DFT results

formula; symmetry; system; functional; result
Cs₂TlSb₃As₄; No. 19; -; r2SCAN+rVV10; "crystal density 5.06 g/cm3; energy above the convex hull of competing phases 28 meV atom⁻¹; atomisation energy per atom 2.74 eV/atom"
AuScO₂; No. 166; wavelength: 193; hybrid DFT (HSE06); "HSE06 refractive index at 193 nm 1.76; HSE06 birefringence at 193 nm 0.760"
Mn₇Ni₄Al₅ (111) surface; No. 215; -; DFT (r2SCAN); E_surf 1.88 J/m^2
RhSnSbO₆; No. 65; -; DD-r2SCANH with spin-orbit coupling; calculated E_gap 2.66 eV
Mg₂HgZnSe₄; No. 121; -; r2SCAN+rVV10; "aa component of the lattice thermal conductivity tensor at 300 K (BTE with r2SCAN force constants) 2.49 W/mK; component of the lattice thermal conductivity tensor along b at 300 K (DFT-r2SCAN, BTE) 2.49 W/mK; lattice thermal conductivity along the c axis at 300 K (BTE, r2SCAN) 2.08 W/mK; phonon mean free path at which the normalized cumulative κL reaches 0.5 (BTE with r2SCAN, T = 300 K) 33.5 nm; isotropic average of the lattice thermal conductivity tensor at 300 K without isotopic disorder (phonon Boltzmann equation, r2SCAN meta-GGA) 2.41 W/mK; four-phonon contribution to the total scattering rate of heat-carrying phonons at 300 K (BTE, r2SCAN) 25.3 %"
SiAs₂S₄; No. 5; -; r2SCAN+rVV10; volume per atom 24.9 Å3/atom
PtSiP; P21/c; -; DFT (r2SCAN); formation energy -0.61 eV/atom
Sr₃CaHf₄O₁₂; No. 6; -; hybrid DFT (HSE06); calculated E_gap 5.91 eV
SrLaCuS₃; No. 62; -; DFT (r2SCAN); phonon thermal conductivity κph in the direction where it is highest, from the Boltzmann equation with r2SCAN at 300 K 2.78 W/mK
Mg₄CdSb₁₀; No. 80; temperature: 300; derived from AMSET without the carriers' screening of phonons (r2SCAN's bands fitted to HSE06's, with spin-orbit coupling), and from the phonons' Boltzmann equation (r2SCAN+rVV10); peak p-type ZT at 600 K with the lattice thermal conductivity scaled from 300 K 1.23
Cs₂GeCl₃F; No. 62; -; DFT (r2SCAN); "crystal density 3.34 g/cm3; energy above the convex hull of competing phases 32 meV atom⁻¹; atomisation energy per atom 3.42 eV/atom"
Mg₂Cu₃Al; No. 166; -; DFT (r2SCAN); "crystal density 5.05 g/cm3; energy above the convex hull of competing phases -27 meV atom⁻¹; atomisation energy per atom 3.35 eV/atom; total DOS at the Fermi energy 0.27 per eV per atom"
BaZn₃O₄; No. 36; -; HSEsol; formation energy -1.85 eV/atom
Hf₃Co₂Cu₂Sb₄; No. 115; temperature: 300, bands: hse06, carriers: electrons, doping: 19; strained cells' stresses (r2SCAN); longitudinal modulus used as AMSET input 207 GPa
CrMoN₄; No. 187; -; hybrid DFT (HSE06); calculated E_gap 0.39 eV
SrCu₂SiTe₄; No. 121; -; r2SCAN+rVV10; "crystal density 5.52 g/cm3; energy above the convex hull of competing phases 111 meV atom⁻¹; atomisation energy per atom 3.61 eV/atom"